Calculated properties

Compound & Symmetry & Case & Functional & Remark & Surface energy [J/m²] \\
\hline
ordered Cs0.8K0.2Au (1 1 0) surface & P4/mmm & t_film = 8.8 Å & HSE & doubtful: it includes the strain energy of another functional's geometry & 0.14 \\